Formula & Case & Functional & Length of the newly formed Mn-Si bond in the product [Å] \\
\hline
Si(100) (2×1) surface with two H per dimer, one on each dimer atom & reaction Si-H* + Mn(EtCp)2 → Si-Mn(EtCp)* + EtCpH (ligand exchange on a hydrogen-ended surface), lateral cell area of 1.18 nm² & r2SCAN+rVV10 & 2.45 \\